DFT (PBEsol) run on RuCoNiAl [#216], neutral Ni(Co), 32 atoms per supercell, pure elements as reference finished: formation energy = -0.33 eV
hybrid DFT (HSE06) run on Mg4GeSnO8 [#156] finished: calculated widest gap near the Fermi level = 4.240 eV, calculated gap between filled and empty levels = 4.240 eV
DFT (PBE) run on TaNbAsP(010) [#44], 5.1 Å slab finished: mean distance to the nearest neighbour = 2.520 Å, distance between the film's outermost nuclei = 3.416 Å, shortest distance between two atoms = 2.463 Å
DFT (PBE) run on BiTa2Ge2Sb [#99] finished: volume = 20.4 Å³/atom